DFT results

3C-SiC, copper dopant on a silicon site, substituted fraction x = 1/27 by DFT (r2SCAN) → unit-cell parameter a 4.363 Å, average nearest-neighbor distance at the 4-coordinate dopant site 2.004 Å, change in average atomic volume 0.472 %
Ba2RhNi [R3m] by DFT (r2SCAN) → unit-cell parameter a 4.289 Å, cell length c 25.68 Å, density 5.312 g/cm³, mean nearest-neighbour distance 2.842 Å, minimum interatomic distance 2.477 Å
Ti2Mo5CrN8 [P3m1], B substituting for N (site 4 of 8), 12.5% B by DFT (r2SCAN) → unit-cell parameter a 2.856 Å, cell length c 22.31 Å, average nearest-neighbor distance at the 6-coordinate dopant site 2.171 Å, change in average atomic volume 1.634 %
Cr3Ge [Pm-3n] by DFT (r2SCAN) → unit-cell parameter a 4.539 Å, density 8.117 g/cm³, mean nearest-neighbour distance 2.337 Å, average bond length from Cr to its 14 closest atoms 2.638 Å [lab value: a = 4.645 Å (A15), density 7.28 g/cm³ (cubic)]
Zr2PdNi3In2 [P-4m2] by DFT (r2SCAN) → unit-cell parameter a 4.479 Å, cell length c 6.401 Å
Sr4SSe3 [P2/c], Cl substituting for Se (site 3 of 3), 1 in 12 by DFT (r2SCAN) → unit-cell parameter a 7.586 Å, cell length b 8.770 Å, cell length c 7.590 Å, average nearest-neighbor distance at the 6-coordinate dopant site 3.167 Å, change in average atomic volume -0.962 %
SbSeI [P2_1/c] by rev-vdW-DF2 → unit-cell parameter a 4.144 Å, cell length b 10.51 Å, cell length c 8.727 Å
six-layer hexagonal BaRuO3, titanium dopant on a ruthenium site (site 2 of 2), substituted fraction x = 1/6 by DFT (r2SCAN) → unit-cell parameter a 5.737 Å, cell length c 14.08 Å, average nearest-neighbor distance at the 6-coordinate dopant site 1.980 Å